Task: estimate the r2SCAN result for monoclinic BaZrPbO₅ [C2/c, #15] (+1% (100) biaxial strain) (remark: doubtful).
Answer: hole effective mass (harmonic mean over directions) 1.234 m₀

Q: What does EV93 give for monoclinic AlGa₃S₄Cl₄ [Cm, #8]?
A: The calculated energy gap is 3.78 eV.

Task: estimate the PET-OMat-S (machine-learned potential) result for orthorhombic NbSnO₄ [Cmmm, #65] (remark: without LO-TO splitting).
Answer: highest Γ-point phonon frequency 615 cm^-1

Task: estimate the LDA result for hexagonal Ta₂Cr₂AlC₃ [P6₃/mmc, #194].
Answer: magnetization M 0.07 μB per atom